Simulation summary

β-Si3N4, P_Si center, net charge -3, off-centre P in the optimised geometry, akin to an interstitial with an adjacent vacancy by HSE06 hybrid DFT -> phosphorus–nitrogen separation (3rd closest N atom neighbouring P or its initial position) 2.80 angstrom, P–N stretching force constant for the 3rd nearest N among the neighbors of P and of its initial site 1.2 eV/Å², P–N distance (4th nearest N among the neighbors of P and of its original site) 3.57 angstrom, radial force constant for the 4th shortest P–N contact (counting N atoms neighbouring P or its unrelaxed site) -0.4 eV/Å²